First-principles data

r²SCAN on r²SCAN+rVV10 geometries run on bare monoclinic HfO2(-111), N atom (in C6H18HfN3; bonded to 2 C and Hf) of the adsorbed product of the step Hf(NMe2)4 → Hf(NMe2)3* + NMe2*, coverage 0.76 per nm² (remark: the product may have lower forms) finished: Bader effective charge of nitrogen in the ground state = -1.30 e, Bader atomic charge q(N) in the core-hole final state, hole charge counted = -1.20 e, adsorbate Bader electron gain in the core-hole state (overstates charge transfer) = 0.23
r2SCAN meta-GGA run on zinc-blende silicon carbide, complex formed by boron incorporated on the carbon sublattice and boron incorporated on the carbon sublattice, ground-state structure at each charge state q (remark: one charge would lose its carrier to a band; not checked against measurements) finished: trap level E_t − E_v (0/+1) = -0.04 eV, dε(+1/0)/dP, referenced to the VBM = 0 meV/GPa, d[E_C − ε(+1/0)]/dP = -3 meV/GPa
r²SCAN on r²SCAN+rVV10 geometries run on amorphous HfSiO4, reaction Si-O + H2 → Si-H + H-O of one molecule with one Si-O bond, at one 1.62 Å bond picked for a low transition state, with the attacked Si bonded to 4 O, and the leaving O to 1 Si and 2 Hf at angles of 98° and 155° to the bond (remark: barely checked against measurements; a learned potential made the glass; other bonds change too; probably about 0.2 eV too low, to judge by coupled cluster on molecules; the search is unsure in glasses with a metal; the attacked bond doesn't fully break) finished: transition state energy E_TS (referenced to the free gas and pristine glass) = 1.58 eV, reaction barrier measured from the molecule's most stable state beside the bond = 1.28 eV
r²SCAN+rVV10 run on La-substituted wurtzite Al0.75Sc0.25N (8.33% cation-site substitution), single-domain (0001) epitaxial film, 0% biaxial strain, alloy modeled by one Al32Sc12La4N48 SQS (remark: this method missed its lab check) finished: substrate-clamped piezoelectric constant d33,f in the out-of-plane direction = 9.66 pm/V
a collision-limit estimate on r²SCAN-D4//PBE0-D3(BJ) run on gas-phase reaction Zr(NMe2)3(iPr-amd) → Zr(NMe2)3 + iPr-amd, iPr-amd: N,N'-diisopropylacetamidinato (remark: not checked against measurements) finished: maximum possible log10 k∞ at 200 °C, k∞ in s⁻¹ = -25.3, maximum possible log10 k∞ at 300 °C, k∞ in s⁻¹ = -17.2, maximum possible log10 k∞ at 400 °C, k∞ in s⁻¹ = -11.5
r²SCAN+rVV10 run on a-SiO2 (4.1 OH/nm²), reaction O-H* + HfCp(OMe)3 → O-Hf(OMe)3* + CpH (HfCp(OMe)3 = (cyclopentadienyl)trimethoxohafnium), in-plane cell area 1.45 nm² (remark: this method missed its lab check on barriers; one patch of a glass that a learned potential made; the adsorbed and transition states count from slightly different forms of the surface; the reference surface relaxed to a lower form; the slab has a lower form) finished: reaction barrier from the adsorbed state = 1.04 eV
LC-ωPBE-D3(BJ)/SMD//B3LYP-D4 run on aqueous cleavage of the Si-O bond of SiF3-OAs(OH)2 (a cluster model of arsenic-doped oxide) by HF with H3O⁺, extra explicit H2O: 3, etchant: 1 mol/L, preassociated, mechanism: associative (remark: this method missed its lab check; the change with temperature is unreliable) finished: decadic logarithm of the Eyring–Polanyi rate per bond in s⁻¹ at 80 °C with the pre-formed etchant complex at 1 mol dm⁻³ = 5.8
transition-state theory on CCSD(T)//PBE0-D3(BJ) with Lindemann falloff run on gas-phase reaction CH3CH2CH2N(CH3)CH3 → HN(CH3)2 + CH3CHCH2 (remark: the same calculation in ωB97M-V missed its lab check on main-group rates) finished: log10 k (s⁻¹) at 300 °C in 100 Pa N2 = -12.2
rev-vdW-DF2 run on one Pd atom on suspended single-layer 1H-NbS2 with two vertically aligned S vacancies, one per face (remark: not checked against measurements) finished: out-of-plane migration barrier through the layer from the landing site = 1.36 eV
ωB97M-V//ωB97X-D3(BJ) run on gaseous TiClI, name: chloroiodotitanium (remark: not checked against measurements) finished: adiabatic ionisation potential (AIP) = 8.08 eV
ωB97M-V//r²SCAN+rVV10 run on (2×1) phase of H-covered Si(001), reaction Si3H8(g) + H* → SiH3* + Si2H6(g) (exchange with a surface group; the molecule's Si atom gives one of its own H atoms to the leaving group, and takes the surface's) at a surface Ge atom next to Ge, in-plane supercell area 2.36 nm² (remark: not checked against measurements) finished: energy barrier measured from the adsorbed state = 2.04 eV, E_TS − E(separated reactants) = 1.43 eV, barrier for the back reaction of the adsorbed products = 2.18 eV, ΔE‡_overall, largest rise from any state to a subsequent one, desorption step included = 2.04 eV
RPBE//rev-vdW-DF2 run on CH3C(CH2)NH2 adsorbed on Ni/Si-terminated NiSi(111) (remark: the same calculation in rev-vdW-DF2 missed its lab check on binding energies) finished: adsorption Gibbs free energy ΔG_ads(T, p) at T = 200 °C and p = 10 Pa, harmonic approximation = 0.33 eV, adsorption Gibbs free energy ΔG_ads(T, p) at T = 300 °C and p = 10 Pa, harmonic approximation = 0.63 eV, adsorption Gibbs free energy ΔG_ads(T, p) at T = 400 °C and p = 10 Pa, harmonic approximation = 0.94 eV
BEEF-vdW on rev-vdW-DF2 geometries run on pristine Ta(110), ordered monolayer of the phosphonic acid C10H6F17O3P (R-PO(OH)2 → RPO3H* + ½ H2, R = 1H,1H,2H,2H-perfluorodecyl), coverage 3.72 molecules nm⁻², 2 per surface cell (remark: not checked against measurements) finished: reaction energy per molecule relative to the uncoated surface and gas-phase molecules (negative = favorable) = -3.35 eV, work function of the bare surface = 5.01 eV
r²SCAN + SOC run on TiP-type ZrAs (space group P63/mmc), r2SCAN structure finished: G/A (ballistic) across (0001) = 0.207 ×10¹⁵ S/m², G/A (ballistic) across (10-10) = 0.284 ×10¹⁵ S/m², G/A (ballistic) across (11-20) = 0.291 ×10¹⁵ S/m², G/A (ballistic) across (10-11) = 0.281 ×10¹⁵ S/m²
r²SCAN+rVV10 run on 4-atom Sb cluster on clean W2N(001) in the tetragonal β-Mo2N structure type, minimum-energy configuration found, non-reacted with the surface (remark: this method missed its lab check; the slab's magnetism may be an artefact; the surface is metastable, as it has a lower form) finished: cluster binding energy per atom vs. separated adatoms on the surface (positive = bound) = -0.67 eV, E_(N−1) + E_1 − E_N (adsorbed clusters and isolated adatom) = -0.22 eV, cohesive energy per atom of the adsorbed cluster, including its bonding to the surface, vs. free atoms (positive = bound) = 4.45 eV, splitting energy into 2-atom + 2-atom adsorbed clusters = 1.93 eV
DD-RSH-CAM run on rutile tin dioxide (space group P4_2/mnm), copper incorporated on the tin sublattice finished: Cu–O nearest-neighbour bond length for charge -2 = 2.06 Å, Cu off-site displacement, q = -2 = 0.00 Å